Computed values

Q: What does PBE0-D3(BJ) give for gaseous BeCl2?
A: The Be-Cl bond length (central atom to ligand) is 1.797 Å, the q(Be) of the central atom, IAO is 1.52 e and the q(Be) of the central atom from Bader analysis is 1.70 e.

Q: What does ωB97X-D3(BJ) give for gaseous BeCl⁻ (singlet, anion of: beryllium monochloride)?
A: The Be–Cl separation is 1.954 Å.